DFT results

[LDA] TaV₅ (space group P-3m1, No. 164): DOS near EF (about ±0.4 eV) = 1.607 states/eV per atom
[HSE06] ZnSnAsP (space group P-4, No. 81), 2/2 superlattice: calculated energy band gap = 1.2 eV
[WC] tetragonal dimolybdenum boride (space group I4/mcm, No. 140): DOS near EF (about ±0.4 eV) = 0.655 states/eV per atom
[r2SCAN] cobalt monoboride (space group Pnma, No. 62) (remark: doubtful: the average over energy may be far from the value at the Fermi level itself, and can even change the other way): DOS near EF (about ±0.4 eV) = 0.351 states/eV per atom
[CAM-B3LYP] NaLiTa2O6 (space group R3), 1 + 1 superlattice: calculated energy band gap = 8.1 eV
[SevenNet-l3i5 (machine-learned potential)] Fe₂CuCo₂NiCdGa (space group Pmm2, No. 25), 3/3 superlattice: ΔHf = 0.0 eV/atom
[PBEsol] SrZnIn2Sn (space group I4mm): calculated energy band gap = 0.0 eV
[vdW-DF-cx] Sc₂BiSb (space group P3m1, No. 156), 2/2 superlattice (remark: doubtful: it includes the strain energy of another functional's geometry): ΔHf = -0.9 eV/atom